rev-vdW-DF2 run on reaction Al(CH3)3* → Al(CH3)2* + CH3* on Al-terminated D0₂₃-ZrAl3(110) (remark: it probably has a faster way to split; further bonds break past the saddle) finished: Al-C distance in the transition state (breaking bond) = 2.56 Å, magnitude of the transition state's imaginary frequency (rigid slab) = 81 cm-1, net Bader charge on the adsorbate in the transition state = -1.19 e, zero-point correction to the forward barrier = -0.01 eV
rev-vdW-DF2 run on reaction Al(acac)(CH3)2* → Al(acac)(CH3)* + CH3* on Al/Cu-terminated θ-CuAl2(101), acac: acetylacetonate finished: Al-C distance in the transition state (breaking bond) = 2.31 Å, magnitude of the transition state's imaginary frequency (rigid slab) = 33 cm-1, net Bader charge on the adsorbate in the transition state = -1.52 e, zero-point correction to the forward barrier = -0.02 eV